Simulation summary

Crystal, Case, Theory, Remark, "Difference in the proposed energy profile's maximum, precovered minus clean surface, with the gas phase as energy zero [eV]"
reaction Ir(C2H4)2(acac)* → Ir(C2H4)2* + acac* on Ir(211) precovered with 4.4 Al per nm², "1.82 nm² cell, acac: acetylacetonate", r2SCAN+rVV10//rev-vdW-DF2, "the same calculation in rev-vdW-DF2 missed its lab check on clean surfaces' barriers; the barrier may be far too high, as the path may not begin at the reactant's lowest pose; no saddle was found on the path; the clean surface's value is doubtful", 0.06
reaction AlH3(N(CH3)3)* → AlH3* + N(CH3)3* on Al/Ni-terminated NiAl(110) precovered with 3.2 PF3 per nm², supercell area of 0.94 nm², optB88-vdW//rev-vdW-DF2, the same calculation in rev-vdW-DF2 missed its lab check on clean surfaces' barriers; no saddle was found on the path; the clean surface's value is doubtful, -0.01
Si2H6* dissociation to SiH3SiH2* and H* on the Co/Si-terminated CoSi(100) surface at a preadsorbed CO coverage of 3.4 nm⁻², supercell area of 1.17 nm², r2SCAN+rVV10//rev-vdW-DF2, the same calculation in rev-vdW-DF2 missed its lab check on clean surfaces' barriers; no saddle was found on the path; the slab's lower magnetic state isn't used; the clean surface's value is doubtful; the top lies below the separated reactants or products, -0.24